First-principles data

formula	case	theory	remark	excess energy per surface area (mean of both faces, relative to the crystal and free H2O at 0 K) [J/m²]	energy relative to the bulk monoclinic (P21/c) phase and free H2O at 0 K [meV per cation]	energy change from the bare film (per pair of charges put on the faces, taking up H2O, negative if favorable) [eV]
free-standing HfO2 slab (parent phase: polar orthorhombic Pca21, orientation: (111), cation layers: 5)	polar axis c, 1×2 cell, with 3 × (OH⁻ added on the positive face and H⁺ added on the negative face) per 90 Å² cell	PBEsol on r²SCAN+rVV10 geometries	not checked against measurements; includes the effect of the field from its faces' net charge	0.911	315.5	-1.909